Calculated properties

[r2SCAN meta-GGA] SnSSe (space group I2_12_12_1, No. 24): G_VRH = 8.40 GPa, aggregate Young's modulus Y (VRH) = 21.10 GPa, νH = 0.257, longitudinal wave speed cL in a polycrystal = 2.488 km/s, polycrystalline transverse sound velocity = 1.424 km/s